Computed values

Calculations on holes in 8H-ZnS (P63mc) with r2SCAN + SOC yield a thermopower at 300 K for a doping level of 1e+19 cm⁻³ of 363 uV/K. Calculations on positive charge carriers (holes) in orthorhombic Sr2OI2 (Ibam) with HSE06 + SOC yield a thermopower at 300 K for a doping level of 1e+18 cm⁻³ of 492 uV/K, a thermopower at 300 K for a doping level of 1e+19 cm⁻³ of 299 uV/K, a thermopower at 300 K for a doping level of 1e+20 cm⁻³ of 143 uV/K and a thermopower at 300 K for a doping level of 1e+21 cm⁻³ of 78 uV/K. Calculations on electrons in Pb2ZrTiO6 (I4mm) with HSE06 + SOC yield a thermopower at 300 K for a doping level of 1e+18 cm⁻³ of -362 uV/K, a thermopower at 300 K for a doping level of 1e+19 cm⁻³ of -174 uV/K, a thermopower at 300 K for a doping level of 1e+20 cm⁻³ of -51 uV/K and a thermopower at 300 K for a doping level of 1e+21 cm⁻³ of -45 uV/K. With HSE06 + SOC, we obtain for positive charge carriers (holes) in hexagonal CaZnOS (P63mc) a thermopower at 300 K for a doping level of 1e+18 cm⁻³ of 542 uV/K, a thermopower at 300 K for a doping level of 1e+19 cm⁻³ of 349 uV/K, a thermopower at 300 K for a doping level of 1e+20 cm⁻³ of 180 uV/K and a thermopower at 300 K for a doping level of 1e+21 cm⁻³ of 58 uV/K. With r2SCAN + SOC, we obtain for n-type conduction in orthorhombic WGe2 (Pnma) (remark: The undoped crystal's own electrons and holes change the coefficient by 10 μV/K or more up to 10²⁰ per cm³ at 300 K, up to 10²¹ at 600 K and up to 10²¹ at 900 K, and the second set's often at heavier doping and lower temperature too. Those values, of which some even have their sign reversed, hang on the overlap, and on giving electrons and holes the same relaxation time. HSE06 gives these bands no gap) a thermopower at 300 K for a doping level of 1e+18 cm⁻³ of 7 uV/K, a thermopower at 300 K for a doping level of 1e+19 cm⁻³ of 7 uV/K and a thermopower at 300 K for a doping level of 1e+20 cm⁻³ of 5 uV/K. Calculations on positive charge carriers (holes) in cubic Si (Ia-3) with HSE06 + SOC yield a thermopower at 300 K for a doping level of 1e+18 cm⁻³ of -8 uV/K, a thermopower at 300 K for a doping level of 1e+19 cm⁻³ of 35 uV/K, a thermopower at 300 K for a doping level of 1e+20 cm⁻³ of 99 uV/K and a thermopower at 300 K for a doping level of 1e+21 cm⁻³ of 27 uV/K. Calculations on n-type conduction in corundum-type Mg4Ta2O9 (P-3c1) with HSE06 + SOC yield a thermopower at 300 K for a doping level of 1e+21 cm⁻³ of -47 uV/K. Calculations on electrons in RbC8 (Fddd) with r2SCAN + SOC (remark: The undoped crystal's own electrons and holes change the coefficient by 10 μV/K or more up to 10²⁰ per cm³ at 300 K, up to 10²⁰ at 600 K and up to 10²¹ at 900 K, and the second set's often at heavier doping and lower temperature too. Those values hang on the overlap, and on giving electrons and holes the same relaxation time. r2SCAN can close a real gap. HSE06 gives these bands no gap) yield a thermopower at 300 K for a doping level of 1e+18 cm⁻³ of -7 uV/K and a thermopower at 300 K for a doping level of 1e+19 cm⁻³ of -7 uV/K. With HSE06 + SOC, we obtain for holes in Ca3LaP2N (Immm) a thermopower at 300 K for a doping level of 1e+18 cm⁻³ of 499 uV/K, a thermopower at 300 K for a doping level of 1e+19 cm⁻³ of 306 uV/K, a thermopower at 300 K for a doping level of 1e+20 cm⁻³ of 140 uV/K and a thermopower at 300 K for a doping level of 1e+21 cm⁻³ of 45 uV/K. With HSE06 + SOC, we obtain for positive charge carriers (holes) in trigonal MgZn4Se5 (P3m1) a thermopower at 300 K for a doping level of 1e+18 cm⁻³ of 422 uV/K, a thermopower at 300 K for a doping level of 1e+19 cm⁻³ of 238 uV/K, a thermopower at 300 K for a doping level of 1e+20 cm⁻³ of 130 uV/K and a thermopower at 300 K for a doping level of 1e+21 cm⁻³ of 40 uV/K. Calculations on n-type conduction in monoclinic Bi3AsS3 (P21/m) with r2SCAN + SOC (remark: The undoped crystal's own electrons and holes change the coefficient by 10 μV/K or more up to 10¹⁹ per cm³ at 300 K, up to 10¹⁹ at 600 K and up to 10²⁰ at 900 K, and the second set's often at heavier doping and lower temperature too. Those values, of which some even have their sign reversed, hang on the gap, and on giving electrons and holes the same relaxation time. r2SCAN usually makes a gap too narrow. HSE06 gives these bands a gap of 0.05 eV) yield a thermopower at 300 K for a doping level of 1e+18 cm⁻³ of -5 uV/K. Calculations on positive charge carriers (holes) in monoclinic Y4SnTe4 (C2/m) with HSE06 + SOC yield a thermopower at 300 K for a doping level of 1e+20 cm⁻³ of -1 uV/K.